Computed values

compound & space group & case & functional & remark & result \\
\hline
Al3LaMn & R-3m & - & r²SCAN & - & density of states within about 0.4 eV of the Fermi level 0.325 states/eV per atom \\
MoSe4Sn & Cm & neutral V_Sn defect, supercell of 36 atoms & r2SCAN+rVV10 & - & density of states within about 0.4 eV of the Fermi level 0.472 states/eV per atom \\
Cu6GeZn5 & P2/m & neutral V_Cu defect (next to 4 Cu, 1 Ge and 7 Zn), supercell of 24 atoms & r2SCAN+SOC & - & density of states within about 0.4 eV of the Fermi level 0.249 states/eV per atom \\
AlB2-type scandium diboride & - & - & GGA-PBEsol & - & density of states within about 0.4 eV of the Fermi level 0.295 states/eV per atom \\
Ca2ZnGa3Al4 & P-4m2 & Cu substituting for Ga (4-fold site), 1 in 12 & GGA-PBEsol & doubtful & density of states within about 0.4 eV of the Fermi level 0.241 states/eV per atom \\
Pt3S8V & P-3m1 & - & r2SCAN+D3(BJ) & - & density of states within about 0.4 eV of the Fermi level 0.261 states/eV per atom; spin polarisation near the Fermi level 68.74 %; largest spin moment on one atom 1.373 μB \\
HfTi3V2Si4Ge2 & Pmm2 & - & TM & - & density of states within about 0.4 eV of the Fermi level 0.649 states/eV per atom \\
CuGeSc & P31m & Al_Ge defect (next to 3 Cu and 6 Sc), 1 of 9 replaced & GGA-PBEsol & - & density of states within about 0.4 eV of the Fermi level 0.313 states/eV per atom \\